Computed values

formula & space group & system & method & remark & result & experimental value \\
\hline
SnSi7C4Ge4 & P3m1 & at 5 gigapascals & DFT-PBEsol & doubtful: the cells may differ in a second way, such as a distortion that only some of them made, so their differences needn't come from the stated change & lattice constant a 2.993 Å; lattice constant c 29.71 Å; density 4.711 g/cm³; mean distance to the nearest neighbour 2.087 Å; shortest distance from Ge to its first shell of neighbours 2.461 Å; longest distance from Ge to its first shell of neighbours 2.993 Å & - \\
LuAlO3 & P6_3/mmc & - & DFT-PBEsol & - & lattice constant a 3.369 Å; lattice constant c 11.49 Å; density 7.348 g/cm³; mean distance to the nearest neighbour 1.928 Å & a = 3.614, c = 10.5 Å; LuAlO3 (perovskite, Pnma): density 8.34 g/cm³ (single crystal) \\
GeSi2 & Cm & biaxial ε_∥ = +1.5%, (001) plane & DFT-PBEsol & - & lattice constant a 20.31 Å; lattice constant b 3.961 Å; lattice constant c 6.711 Å; density 3.334 g/cm³; mean distance to the nearest neighbour 2.386 Å; shortest distance from Ge to its first shell of neighbours 2.404 Å & - \\
AgMnOF3 & P2_1 & - & PBE+U & - & lattice constant a 5.442 Å; lattice constant b 4.904 Å; lattice constant c 6.213 Å; β of the conventional cell 105.2 ° & - \\